First-principles data

formula  symmetry  system  theory  result  observed
ZrSn2  Cmcm, orthorhombic  -  r²SCAN  ρ_calc 7.85 g/cc; energy above the convex hull of competing phases 19 meV atom⁻¹; N(EF) 0.28 per eV per atom  -
Nb11RuSi24  C222, orthorhombic  -  r²SCAN  ρ_calc 5.77 g/cc; energy above the convex hull of competing phases 24 meV atom⁻¹; crystal binding energy relative to isolated atoms 5.77 eV atom⁻¹; N(EF) 0.32 per eV per atom  -
Be2(BO3)F  Pbca  -  r²SCAN  ρ_calc 2.45 g/cc; energy above the convex hull of competing phases -53 meV atom⁻¹; crystal binding energy relative to isolated atoms 6.32 eV atom⁻¹  -
ThNiIrGa2  P4/nmm, tetragonal  -  r²SCAN  ρ_calc 11.62 g/cc; energy above the convex hull of competing phases 57 meV atom⁻¹; crystal binding energy relative to isolated atoms 5.38 eV atom⁻¹; N(EF) 0.77 per eV per atom  -
Ni3Ge2Sb  P6/mmm, hexagonal  -  LDA  ρ_calc 8.60 g/cc; energy above the convex hull of competing phases 89 meV atom⁻¹; N(EF) 0.57 per eV per atom  -
Ga7RhO12  P-1, triclinic  -  HSE  ρ_calc 6.11 g/cc; energy above the convex hull of competing phases -1 meV atom⁻¹  -
SiNH  R3m  -  r2SCAN+rVV10  ρ_calc 2.15 g/cc; energy above the convex hull of competing phases 130 meV atom⁻¹; crystal binding energy relative to isolated atoms 4.64 eV atom⁻¹  -
Ac2CdAs2P2  P21, monoclinic  -  r²SCAN  ρ_calc 6.82 g/cc; energy above the convex hull of competing phases 67 meV atom⁻¹; crystal binding energy relative to isolated atoms 3.99 eV atom⁻¹  -
Dy3CdO2(BH4)2Br4F  P3, trigonal  -  r²SCAN  ρ_calc 5.23 g/cc; energy above the convex hull of competing phases 43 meV atom⁻¹  -
NiNb3F18  P-3c1, trigonal  -  r2SCAN+rVV10  ρ_calc 4.03 g/cc; energy above the convex hull of competing phases 16 meV atom⁻¹; crystal binding energy relative to isolated atoms 4.97 eV atom⁻¹  -
Si3N4  P6/m  -  r²SCAN  ρ_calc 2.72 g/cc; energy above the convex hull of competing phases 113 meV atom⁻¹; crystal binding energy relative to isolated atoms 5.91 eV atom⁻¹  Si3N4 (P63/m): density = 3.2 g/cm³ (ceramic, hot-pressed, >95% Si3N4); Si3N4 (α, P31c): cohesive energy = 3993.2 kJ/mol, or 5.9124 eV per atom
Y3N2  R-3m, rhombohedral  -  r2SCAN+rVV10  ρ_calc 5.34 g/cc; energy above the convex hull of competing phases 32 meV atom⁻¹; crystal binding energy relative to isolated atoms 6.12 eV atom⁻¹; N(EF) 0.39 per eV per atom  -
RbKHf6Ti9C12O6  P312, trigonal  -  r²SCAN  ρ_calc 7.22 g/cc; energy above the convex hull of competing phases 38 meV atom⁻¹; crystal binding energy relative to isolated atoms 7.08 eV atom⁻¹; N(EF) 0.09 per eV per atom  -
silver antimony disulfide  Pnma, orthorhombic  -  r2SCAN+D4  ρ_calc 5.22 g/cc; energy above the convex hull of competing phases 15 meV atom⁻¹  AgSbS2 (miargyrite, C2/c): density = 5.25 g/cm³ (specific gravity of mineral)
PdGe2  Pnnm, orthorhombic  -  r²SCAN  ρ_calc 7.92 g/cc; energy above the convex hull of competing phases 103 meV atom⁻¹; crystal binding energy relative to isolated atoms 4.13 eV atom⁻¹; N(EF) 0.34 per eV per atom  -
AgBO2  Cc  -  r²SCAN  ρ_calc 4.38 g/cc; energy above the convex hull of competing phases 62 meV atom⁻¹  -
Ca7Ge2S6  R-3m, rhombohedral  -  r2SCAN+rVV10  ρ_calc 2.98 g/cc; energy above the convex hull of competing phases 2 meV atom⁻¹; crystal binding energy relative to isolated atoms 4.91 eV atom⁻¹  -
NiIn8Se7  R3m, rhombohedral  -  r2SCAN+rVV10  ρ_calc 5.91 g/cc; energy above the convex hull of competing phases 147 meV atom⁻¹; crystal binding energy relative to isolated atoms 3.26 eV atom⁻¹  -
Ba4Zn3Ge20  Pm-3n, cubic  -  r²SCAN  ρ_calc 5.84 g/cc; crystal binding energy relative to isolated atoms 3.67 eV atom⁻¹; N(EF) 0.196 per eV per atom  -
Cs2MgAu9  Pmm2  -  GGA-PBEsol  ρ_calc 12.80 g/cc; energy above the convex hull of competing phases 104 meV atom⁻¹; N(EF) 0.34 per eV per atom  -
Rb3BO3  R-3c  -  r²SCAN  ρ_calc 3.69 g/cc; energy above the convex hull of competing phases 35 meV atom⁻¹; crystal binding energy relative to isolated atoms 4.43 eV atom⁻¹  -
Ni3GeN  Pm-3m  -  r²SCAN  ρ_calc 8.07 g/cc; energy above the convex hull of competing phases 216 meV atom⁻¹; crystal binding energy relative to isolated atoms 4.51 eV atom⁻¹; N(EF) 0.85 per eV per atom  -
chromium monoboride  Pnma, orthorhombic  -  r²SCAN  ρ_calc 6.18 g/cc; energy above the convex hull of competing phases 32 meV atom⁻¹; crystal binding energy relative to isolated atoms 5.23 eV atom⁻¹; N(EF) 0.87 per eV per atom  CrB (orthorhombic (ξ), Cmcm): density = 6.05 g/cm³ (pycnometry)
LaYTeO6  P212121, orthorhombic  ISPIN = 1  r²SCAN  ρ_calc 5.81 g/cc; crystal binding energy relative to isolated atoms 5.81 eV atom⁻¹  -